Simulation summary

Crystal  Symmetry  System  Method  Remark  Result
zircon (ZrSiO4)  -  yttrium substitutional on zirconium (YZr), in its lowest form at each charge  HSE  not checked against measurements  relaxation volume in charge state -1 with the Fermi level at the valence band maximum 8.6 Å^3; charge-state -1 relaxation volume, Fermi level pinned to the conduction band edge 4.2 Å^3; dE_f/dε_∥ ((001) biaxial strain, tension positive, charge state -1, EF = E_VBM) -154 meV/%; strain derivative of the defect formation energy under uniaxial tension along [100], charge state -1, Fermi level at the VBM -74 meV/%
AlN  -  zirconium interstitial (Zr_i), in the lowest form on its migration path  GGA-PBEsol  not checked against measurements  relaxation volume in charge state +2 with the Fermi level at the valence band maximum 23.4 Å^3; charge-state +2 relaxation volume, Fermi level pinned to the conduction band edge 36.6 Å^3
Al3Zr  I4/mmm  oxygen interstitial (O_i), D023 structure  r²SCAN  -  relaxation volume V_rel calculated with a supercell of 200 lattice sites 10.7 Å^3; distance from the point-defect atom to the closest aluminum atom 1.82 angstrom; Q_Bader(O), defect atom -1.85 e
InGaZnO4  P2/m  defect pair of a tin substitutional on indium and a zinc-on-gallium antisite (SnIn–ZnGa), with its cations ordered, in its lowest form at each charge  DD-r²SCAN  not checked against measurements  relaxation volume in charge state +1 with the Fermi level at the valence band maximum 4.0 Å^3; charge-state +1 relaxation volume, Fermi level pinned to the conduction band edge 7.6 Å^3